Computed values

Task: estimate the DFT-HSE06 result for tetragonal Ba-Ag-Sn compound BaAg2Sn2 (space group No. 139).
Answer: lowest optical phonon at the zone centre (negative if imaginary) 26.18 cm⁻¹

Q: What does DFT-r2SCAN give for orthorhombic indium gallium sulfide InGaS2 (space group No. 46)?
A: The hole mass (harmonic mean over directions) is 0.544 m_e and the highest zone-centre vibration of the computed cell is 393.5 cm⁻¹.